Relaxed structures from a DFT study of Pt on Si's site at the 90° Shockley partial in Si (Fd-3m)

They can include metastable forms and reference structures, such as a clean host or a free molecule. Learned potentials proposed many of the starting structures, and made any amorphous part.

The defect in the dipole's cell (PtSi575, charge -1, net moment 1 μB), relaxed in r2SCAN:
576
Lattice="18.8433 -18.9121 -0.0004 21.0148 18.9121 -0.0003 0 0 15.3992" pbc="T T T"
Si 16.451 -12.991 0.047
Si 23.082 -12.989 0.046
Si 18.667 -12.202 0.041
Si 25.255 -12.154 0.039
Si 11.932 -9.843 0.031
Si 18.64 -9.84 -0.001
Si 14.171 -9.044 0
Si 9.705 -5.786 0.047
Si 30.725 5.809 0.037
Si 32.952 6.673 0.047
Si 26.256 9.053 0.003
Si 21.785 9.851 -0.002
Si 28.494 9.858 0.033
Si 15.161 12.169 0.032
Si 21.75 12.212 0.038
Si 17.335 13.001 0.038
Si 23.966 12.999 0.048
Si 21.003 -16.15 0.101
Si 16.543 -15.352 0.089
Si 7.474 -6.655 0.052
Si 9.695 -3.37 0.068
Si 31.802 -2.905 0.06
Si 5.063 -2.747 0.108
Si 35.344 2.754 0.102
Si 8.646 2.898 0.129
Si 30.739 3.404 0.053
Si 4.336 3.57 0.102
Si 17.232 15.353 0.089
Si 23.866 15.359 0.091
Si 19.408 16.162 0.097
Si 37.918 -0.394 0.189
Si 2.473 0.404 0.191
Si 35.648 0.392 0.245
Si 31.308 -0.633 0.293
Si 4.732 -0.391 0.26
Si 9.089 0.619 0.534
Si 11.36 0.628 1.425
Pt 29.311 -0.438 1.594
Si 15.751 -0.395 1.692
Si 24.716 0.387 1.707
Si 13.151 -3.472 1.825
Si 19.91 -3.54 1.831
Si 26.509 -3.541 1.838
Si 15.453 -2.741 1.821
Si 22.148 -2.735 1.824
Si 28.694 -2.721 1.83
Si 22.441 -0.387 1.757
Si 18.015 0.393 1.756
Si 18.291 2.743 1.817
Si 24.991 2.737 1.825
Si 11.776 2.91 1.785
Si 20.528 3.547 1.831
Si 27.295 3.461 1.838
Si 13.991 3.596 1.804
Si 14.053 5.935 1.844
Si 15.292 -9.84 1.929
Si 21.953 -9.838 1.92
Si 28.518 -9.795 1.868
Si 17.524 -9.055 1.918
Si 24.149 -9.024 1.912
Si 30.725 -6.781 1.86
Si 17.562 -6.691 1.877
Si 24.185 -6.677 1.875
Si 13.086 -5.853 1.88
Si 19.796 -5.899 1.87
Si 26.391 -5.888 1.858
Si 27.343 5.845 1.886
Si 20.634 5.907 1.868
Si 16.259 6.702 1.866
Si 22.868 6.698 1.879
Si 9.684 6.8 1.862
Si 16.279 9.046 1.905
Si 22.898 9.062 1.918
Si 11.9 9.815 1.865
Si 25.13 9.847 1.931
Si 18.475 9.854 1.916
Si 17.687 -16.142 2.02
Si 19.886 -15.348 2.017
Si 13.082 -13.021 1.978
Si 19.785 -12.992 1.971
Si 15.309 -12.212 1.966
Si 21.983 -12.194 1.964
Si 10.813 -9.025 1.958
Si 10.827 -6.619 1.96
Si 32.901 -5.972 1.957
Si 6.316 -5.885 1.982
Si 32.834 -3.64 2.015
Si 6.243 -3.512 2.02
Si 34.968 -2.763 2.021
Si 8.464 -2.647 2.03
Si 31.926 2.652 2.01
Si 5.436 2.769 2.037
Si 34.156 3.515 2.013
Si 7.565 3.661 2.042
Si 7.506 5.993 1.97
Si 29.597 6.626 1.956
Si 29.609 9.032 1.958
Si 18.436 12.209 1.957
Si 25.104 12.218 1.967
Si 20.634 13.003 1.967
Si 20.527 15.359 2.013
Si 22.724 16.153 2.022
Si 1.399 -0.399 2.107
Si 39.002 0.409 2.1
Si 34.512 -0.433 2.163
Si 5.801 0.422 2.208
Si 32.163 0.296 2.278
Si 8.083 -0.31 2.393
Si 12.378 -0.303 3.42
Si 27.965 0.25 3.441
Si 14.673 0.406 3.592
Si 29.63 -3.741 3.729
Si 25.417 -2.741 3.735
Si 12.027 -2.645 3.741
Si 19.094 -0.4 3.687
Si 25.703 -0.396 3.661
Si 21.353 0.405 3.689
Si 15 2.749 3.72
Si 17.224 3.537 3.745
Si 10.774 3.759 3.736
Si 18.636 -9.844 3.848
Si 25.226 -9.822 3.84
Si 14.165 -9.05 3.849
Si 20.851 -9.05 3.839
Si 27.422 -9.046 3.796
Si 14.198 -6.668 3.809
Si 20.885 -6.693 3.8
Si 27.427 -6.726 3.78
Si 29.643 -6.045 3.779
Si 16.454 -5.902 3.797
Si 23.098 -5.889 3.792
Si 16.557 -3.539 3.752
Si 23.203 -3.535 3.756
Si 18.82 -2.751 3.751
Si 28.365 2.601 3.77
Si 21.618 2.757 3.751
Si 23.881 3.541 3.754
Si 17.326 5.894 3.785
Si 23.975 5.905 3.798
Si 10.779 6.064 3.775
Si 12.998 6.742 3.773
Si 19.541 6.698 3.797
Si 26.23 6.672 3.812
Si 12.999 9.063 3.791
Si 19.57 9.057 3.835
Si 15.195 9.838 3.832
Si 21.786 9.851 3.847
Si 21.002 -16.151 3.95
Si 16.54 -15.354 3.936
Si 16.448 -12.993 3.895
Si 23.081 -12.991 3.895
Si 18.664 -12.205 3.889
Si 25.254 -12.156 3.888
Si 11.925 -9.853 3.882
Si 7.474 -6.655 3.901
Si 9.705 -5.786 3.897
Si 9.696 -3.37 3.918
Si 35.341 2.754 3.943
Si 30.694 3.36 3.907
Si 30.706 5.781 3.893
Si 32.938 6.657 3.898
Si 26.256 9.054 3.85
Si 28.494 9.858 3.881
Si 15.159 12.173 3.874
Si 21.751 12.211 3.886
Si 17.333 13.003 3.886
Si 23.966 12.999 3.896
Si 17.23 15.357 3.937
Si 23.866 15.359 3.939
Si 19.406 16.163 3.941
Si 31.756 -2.881 3.964
Si 5.064 -2.747 3.957
Si 37.902 -0.395 4.013
Si 2.473 0.403 4.037
Si 8.647 2.898 3.979
Si 4.336 3.569 3.951
Si 4.733 -0.391 4.108
Si 35.623 0.39 4.055
Si 31.24 -0.612 4.333
Si 9.092 0.619 4.383
Si 28.992 -0.614 5.31
Si 11.363 0.628 5.275
Si 15.75 -0.395 5.543
Si 28.641 -2.904 5.646
Si 22.395 -0.384 5.631
Si 18.015 0.393 5.606
Si 24.642 0.41 5.589
Si 11.777 2.911 5.635
Si 28.52 -9.796 5.718
Si 30.736 -6.787 5.712
Si 17.56 -6.692 5.728
Si 24.164 -6.695 5.722
Si 13.085 -5.853 5.729
Si 19.793 -5.9 5.721
Si 26.367 -5.925 5.701
Si 26.428 -3.588 5.666
Si 13.152 -3.472 5.675
Si 19.903 -3.541 5.684
Si 15.453 -2.741 5.671
Si 22.137 -2.736 5.677
Si 18.291 2.742 5.666
Si 24.968 2.753 5.686
Si 20.528 3.548 5.679
Si 27.267 3.489 5.684
Si 13.993 3.596 5.654
Si 14.054 5.934 5.693
Si 20.634 5.907 5.717
Si 27.331 5.866 5.741
Si 16.261 6.702 5.714
Si 22.867 6.698 5.727
Si 9.686 6.8 5.712
Si 11.904 9.81 5.717
Si 13.085 -13.019 5.827
Si 19.782 -12.995 5.82
Si 15.312 -12.21 5.815
Si 21.98 -12.2 5.814
Si 15.292 -9.839 5.778
Si 21.945 -9.845 5.77
Si 17.524 -9.055 5.768
Si 10.812 -9.025 5.808
Si 24.141 -9.038 5.761
Si 10.827 -6.619 5.81
Si 32.913 -5.977 5.807
Si 6.317 -5.885 5.831
Si 7.507 5.993 5.819
Si 29.591 6.628 5.807
Si 16.28 9.047 5.751
Si 29.608 9.033 5.808
Si 22.899 9.062 5.766
Si 25.13 9.848 5.779
Si 18.476 9.853 5.764
Si 18.436 12.209 5.804
Si 25.105 12.219 5.815
Si 20.634 13.004 5.815
Si 17.685 -16.143 5.866
Si 19.883 -15.351 5.865
Si 32.849 -3.644 5.868
Si 6.244 -3.512 5.868
Si 34.979 -2.757 5.874
Si 8.465 -2.647 5.879
Si 1.391 -0.4 5.948
Si 38.988 0.406 5.934
Si 31.944 2.66 5.861
Si 5.436 2.77 5.886
Si 34.168 3.521 5.859
Si 7.566 3.661 5.891
Si 20.527 15.361 5.859
Si 22.725 16.153 5.869
Si 34.591 -0.411 6.026
Si 5.803 0.423 6.056
Si 8.085 -0.31 6.241
Si 32.304 0.317 6.175
Si 12.38 -0.303 7.272
Si 28.03 0.31 7.305
Si 14.677 0.405 7.446
Si 19.079 -0.399 7.548
Si 25.741 -0.394 7.473
Si 27.422 -9.049 7.646
Si 27.424 -6.73 7.628
Si 29.644 -6.055 7.628
Si 16.453 -5.901 7.648
Si 23.1 -5.886 7.643
Si 29.646 -3.751 7.592
Si 16.555 -3.538 7.604
Si 23.204 -3.529 7.606
Si 18.816 -2.751 7.605
Si 25.425 -2.74 7.585
Si 12.028 -2.644 7.592
Si 21.328 0.41 7.558
Si 15.001 2.749 7.571
Si 28.388 2.656 7.599
Si 21.608 2.761 7.607
Si 17.226 3.536 7.596
Si 23.868 3.553 7.613
Si 10.773 3.758 7.586
Si 17.327 5.892 7.634
Si 10.78 6.063 7.625
Si 12.999 6.74 7.624
Si 19.542 6.697 7.647
Si 13.002 9.059 7.643
Si 16.452 -12.989 7.745
Si 23.081 -12.992 7.745
Si 18.668 -12.202 7.739
Si 25.254 -12.158 7.738
Si 11.928 -9.849 7.731
Si 18.637 -9.842 7.698
Si 25.225 -9.825 7.69
Si 14.167 -9.048 7.699
Si 20.852 -9.048 7.69
Si 14.199 -6.666 7.659
Si 20.886 -6.69 7.651
Si 9.705 -5.785 7.747
Si 30.714 5.795 7.742
Si 23.97 5.915 7.653
Si 26.222 6.686 7.666
Si 32.945 6.664 7.747
Si 19.571 9.056 7.684
Si 26.252 9.064 7.704
Si 15.199 9.834 7.681
Si 21.786 9.85 7.696
Si 28.493 9.861 7.732
Si 15.167 12.168 7.724
Si 21.752 12.211 7.734
Si 17.34 13.002 7.736
Si 23.967 13 7.745
Si 21.002 -16.151 7.798
Si 16.548 -15.349 7.785
Si 7.474 -6.652 7.751
Si 9.696 -3.368 7.768
Si 31.774 -2.889 7.809
Si 5.064 -2.746 7.805
Si 35.351 2.758 7.795
Si 8.646 2.898 7.829
Si 30.721 3.378 7.757
Si 4.336 3.568 7.8
Si 17.239 15.355 7.786
Si 23.867 15.36 7.786
Si 19.415 16.162 7.793
Si 37.933 -0.392 7.874
Si 2.472 0.403 7.879
Si 35.673 0.401 7.925
Si 4.731 -0.391 7.953
Si 31.322 -0.608 8.185
Si 9.089 0.619 8.233
Si 29.068 -0.616 9.139
Si 11.36 0.628 9.124
Si 15.752 -0.395 9.4
Si 24.68 0.406 9.423
Si 26.438 -3.583 9.515
Si 13.152 -3.471 9.526
Si 19.906 -3.539 9.535
Si 28.654 -2.898 9.497
Si 15.454 -2.74 9.524
Si 22.142 -2.734 9.528
Si 22.419 -0.384 9.471
Si 18.016 0.394 9.471
Si 18.289 2.744 9.521
Si 24.976 2.753 9.529
Si 11.776 2.91 9.485
Si 20.526 3.549 9.537
Si 27.275 3.489 9.532
Si 13.992 3.596 9.504
Si 14.053 5.935 9.545
Si 15.294 -9.837 9.629
Si 21.948 -9.842 9.62
Si 28.52 -9.797 9.568
Si 17.526 -9.053 9.618
Si 24.144 -9.035 9.611
Si 30.737 -6.787 9.564
Si 17.562 -6.69 9.578
Si 24.168 -6.691 9.572
Si 13.086 -5.852 9.58
Si 19.795 -5.899 9.572
Si 26.374 -5.921 9.55
Si 20.632 5.909 9.572
Si 27.336 5.868 9.584
Si 16.262 6.698 9.563
Si 22.866 6.701 9.584
Si 9.685 6.799 9.562
Si 16.283 9.04 9.599
Si 22.897 9.065 9.62
Si 11.904 9.809 9.567
Si 18.478 9.851 9.613
Si 25.128 9.853 9.633
Si 17.692 -16.14 9.717
Si 19.888 -15.348 9.715
Si 13.089 -13.016 9.677
Si 19.785 -12.992 9.67
Si 15.316 -12.208 9.665
Si 21.983 -12.197 9.663
Si 10.814 -9.022 9.657
Si 10.828 -6.617 9.66
Si 32.918 -5.986 9.654
Si 6.315 -5.882 9.681
Si 32.859 -3.654 9.716
Si 6.241 -3.51 9.719
Si 34.987 -2.76 9.721
Si 8.463 -2.646 9.729
Si 31.956 2.659 9.713
Si 5.434 2.769 9.736
Si 34.176 3.524 9.709
Si 7.564 3.66 9.741
Si 7.506 5.992 9.669
Si 29.595 6.633 9.656
Si 29.609 9.037 9.657
Si 18.441 12.206 9.654
Si 25.102 12.223 9.668
Si 20.638 13.002 9.665
Si 20.534 15.358 9.709
Si 22.73 16.152 9.719
Si 1.409 -0.399 9.8
Si 39.018 0.412 9.788
Si 34.621 -0.411 9.877
Si 5.796 0.422 9.906
Si 32.34 0.316 10.04
Si 8.08 -0.309 10.091
Si 12.375 -0.303 11.121
Si 28.068 0.32 11.13
Si 25.776 -0.392 11.315
Si 14.669 0.406 11.296
Si 29.655 -3.741 11.45
Si 25.44 -2.736 11.436
Si 12.025 -2.645 11.442
Si 19.107 -0.399 11.402
Si 21.374 0.404 11.417
Si 14.999 2.749 11.422
Si 28.399 2.663 11.445
Si 17.222 3.539 11.448
Si 10.772 3.759 11.436
Si 18.641 -9.839 11.548
Si 25.226 -9.823 11.54
Si 14.17 -9.045 11.549
Si 20.855 -9.045 11.54
Si 27.423 -9.046 11.495
Si 14.201 -6.664 11.51
Si 20.89 -6.686 11.501
Si 27.428 -6.726 11.48
Si 29.647 -6.047 11.478
Si 16.457 -5.899 11.499
Si 23.105 -5.882 11.493
Si 16.56 -3.536 11.455
Si 23.215 -3.525 11.455
Si 18.825 -2.749 11.458
Si 21.619 2.758 11.458
Si 23.881 3.542 11.466
Si 17.325 5.896 11.487
Si 23.975 5.907 11.504
Si 10.778 6.064 11.476
Si 12.997 6.742 11.475
Si 19.54 6.699 11.499
Si 26.228 6.678 11.516
Si 12.999 9.063 11.496
Si 19.57 9.058 11.536
Si 15.201 9.824 11.527
Si 21.785 9.852 11.549
Si 16.554 -15.346 11.635
Si 16.456 -12.986 11.595
Si 23.081 -12.991 11.595
Si 18.671 -12.199 11.589
Si 25.254 -12.157 11.588
Si 11.93 -9.845 11.581
Si 7.473 -6.651 11.6
Si 9.704 -5.784 11.596
Si 9.695 -3.368 11.618
Si 35.359 2.761 11.645
Si 30.73 3.386 11.605
Si 30.718 5.801 11.591
Si 32.949 6.668 11.597
Si 26.254 9.06 11.552
Si 28.493 9.862 11.581
Si 15.172 12.153 11.568
Si 21.751 12.213 11.588
Si 17.342 12.997 11.584
Si 23.966 13.001 11.599
Si 17.246 15.35 11.634
Si 23.866 15.361 11.641
Si 19.42 16.16 11.639
Si 21.001 -16.151 11.65
Si 31.79 -2.894 11.654
Si 5.063 -2.746 11.658
Si 37.956 -0.392 11.717
Si 2.469 0.403 11.74
Si 8.645 2.898 11.679
Si 4.335 3.568 11.651
Si 4.73 -0.391 11.809
Si 35.71 0.406 11.766
Si 31.348 -0.612 12.023
Si 9.086 0.62 12.083
Si 29.099 -0.592 12.978
Si 11.358 0.628 12.975
Si 15.749 -0.395 13.244
Si 22.478 -0.386 13.337
Si 18.014 0.394 13.31
Si 24.772 0.391 13.308
Si 11.775 2.91 13.335
Si 28.519 -9.793 13.42
Si 30.73 -6.774 13.422
Si 17.567 -6.687 13.428
Si 24.173 -6.687 13.422
Si 13.086 -5.852 13.429
Si 19.802 -5.896 13.423
Si 26.378 -5.915 13.401
Si 26.454 -3.575 13.369
Si 13.151 -3.471 13.374
Si 19.919 -3.536 13.386
Si 28.669 -2.878 13.354
Si 15.453 -2.74 13.371
Si 22.161 -2.732 13.384
Si 18.291 2.744 13.368
Si 24.993 2.745 13.384
Si 20.528 3.548 13.384
Si 27.286 3.479 13.389
Si 13.99 3.596 13.354
Si 14.052 5.935 13.394
Si 20.633 5.908 13.419
Si 27.342 5.862 13.435
Si 16.259 6.703 13.416
Si 22.867 6.698 13.432
Si 9.685 6.802 13.413
Si 11.9 9.82 13.42
Si 13.095 -13.01 13.527
Si 19.784 -12.993 13.521
Si 15.32 -12.204 13.514
Si 21.982 -12.197 13.514
Si 15.298 -9.833 13.479
Si 21.949 -9.841 13.47
Si 17.53 -9.05 13.468
Si 10.814 -9.021 13.507
Si 24.145 -9.032 13.461
Si 10.827 -6.617 13.509
Si 32.923 -6.005 13.495
Si 6.316 -5.884 13.532
Si 7.506 5.994 13.52
Si 29.597 6.636 13.505
Si 16.279 9.047 13.455
Si 29.609 9.039 13.505
Si 22.898 9.062 13.469
Si 25.13 9.847 13.482
Si 18.476 9.853 13.466
Si 18.437 12.208 13.508
Si 25.104 12.219 13.518
Si 20.634 13.004 13.518
Si 17.687 -16.142 13.571
Si 19.885 -15.349 13.568
Si 32.874 -3.685 13.551
Si 6.242 -3.512 13.57
Si 34.991 -2.766 13.563
Si 8.463 -2.647 13.579
Si 31.966 2.671 13.558
Si 5.435 2.77 13.587
Si 34.183 3.531 13.558
Si 7.565 3.662 13.592
Si 20.527 15.361 13.564
Si 22.725 16.154 13.573
Si 1.397 -0.398 13.66
Si 34.653 -0.413 13.7
Si 38.998 0.408 13.655
Si 32.402 0.335 13.845
Si 5.8 0.423 13.758
Si 8.081 -0.31 13.942
Si 12.376 -0.303 14.97
Si 28.286 0.292 15.066
Si 14.672 0.406 15.143
Si 19.096 -0.399 15.238
Si 25.91 -0.413 15.209
Si 21.356 0.405 15.244
Si 27.423 -9.037 15.347
Si 27.428 -6.715 15.334
Si 29.636 -6.01 15.334
Si 16.456 -5.899 15.347
Si 23.112 -5.88 15.345
Si 29.64 -3.694 15.336
Si 16.558 -3.537 15.302
Si 23.234 -3.524 15.311
Si 18.821 -2.75 15.302
Si 25.467 -2.739 15.303
Si 12.026 -2.645 15.291
Si 14.999 2.749 15.27
Si 28.438 2.658 15.303
Si 21.619 2.757 15.303
Si 17.223 3.538 15.296
Si 23.883 3.541 15.311
Si 10.772 3.759 15.286
Si 17.325 5.895 15.336
Si 10.778 6.064 15.325
Si 12.997 6.742 15.323
Si 19.54 6.698 15.348
Si 12.998 9.063 15.343
Si 25.228 -9.819 15.391
Si 20.856 -9.045 15.39
Si 14.201 -6.664 15.359
Si 20.895 -6.686 15.352
Si 23.976 5.905 15.35
Si 26.231 6.67 15.367
Si 19.57 9.057 15.386
Si 15.196 9.836 15.385
